First-principles data

* bare, unpassivated (110) InP, In atom (in C2H6In; bonded to 2 C, and to 2 P of the surface) of the adsorbed product of the step InMe3 → InMe2* + Me*, adsorption density 0.68 nm⁻²: PBEsol ΔSCF on r2SCAN+rVV10 geometries (remark: its lab check passed, but had no case like this; the product may have lower forms) core-level In 3d5/2 binding-energy shift (relative to the substrate's own line) 0.15 eV
* amorphous InGaZnO<sub>4</sub> surface with OH at an areal density of 6.9 nm⁻², In atom (in ClHInO; bonded to O and Cl, and to 3 O of the surface) of the adsorbed product of the step O-InCl2* + H2O → O-InCl(OH)* + HCl (earlier: InCl3 monomer binds at O-H and loses Cl as HCl), adsorption density 0.86 nm⁻²: PBEsol ΔSCF on r2SCAN+rVV10 geometries (remark: its lab check passed, but had no case like this; one small patch, and a learned potential made the glass; the surface is metastable, as it has a lower form; the product may have lower forms) core-level In 3d5/2 binding-energy shift (relative to the substrate's own line) 0.91 eV
* H–Ge(100)(2×1) with one Ge–H bond per dimer atom, In atom (in C2H6In; bonded to 2 C, and to Ge of the surface) of reacted InMe3 (split into C2H6In (on Ge) and CH3 (on Ge)), adsorption density 0.78 nm⁻²: HSE06 ΔSCF on r2SCAN+rVV10 geometries (remark: not checked against measurements; other products may be lower) core-level In 3d5/2 binding-energy shift (relative to In bonded to 3 C in gaseous InMe3) -1.20 eV